First-principles data

the reaction Rh(Me-amd)(CO)2* + H* → Rh(CO)2* + HMe-amd* on Rh(111) precovered with 10.2 H per nm², 1.57 nm² cell, HMe-amd: N,N'-dimethylacetamidine, Me-amd: N,N'-dimethylacetamidinate by optB88-vdW//rev-vdW-DF2 (remark: the same calculation in rev-vdW-DF2 missed its lab check on clean surfaces' barriers; a ligand is bound by another atom than usual; the barrier may be far too high, as the path may not begin at the reactant's lowest pose; DFT didn't follow the whole path) -> activation barrier from the separately adsorbed reactants 0.94 eV
reaction WH2Cp2* + H* → WH2(Cp)* + CpH* on W(110) by RPBE//rev-vdW-DF2 (remark: an adsorbate's ring lies on the surface, and has nearly left its metal; the saddle is only one stage's, and another may be higher; the barrier may be far too high, as the path may not begin at the reactant's lowest pose; DFT didn't follow the whole path) -> activation barrier from the separately adsorbed reactants 1.19 eV
reaction ZrF4* + Al* → ZrF3* + AlF* on Al-terminated D023-ZrAl3(110) by rev-vdW-DF2 (remark: this method missed its lab check; the saddle is only one stage's, and another may be higher; DFT didn't follow the whole path) -> activation barrier from the separately adsorbed reactants 1.27 eV
reaction Ir(EtCp)(chd)* + O* → Ir(cyclo[C(CH2CH2)CHCHCHCH])(chd)* + OH* on Ir(100), chd: 1,3-cyclohexadiene by rev-vdW-DF2 (remark: this method missed its lab check; an adsorbed state has a lower form, perhaps behind a barrier) -> activation barrier from the separately adsorbed reactants 1.12 eV
MoCl4* + H* → MoCl3* + HCl* reaction on the tetragonal polymorph of MoSi2, (110) surface, Mo/Si-terminated by rev-vdW-DF2 (remark: this method missed its lab check; the path's real top is probably higher; only an estimate, as no saddle converged) -> activation barrier from the separately adsorbed reactants 1.85 eV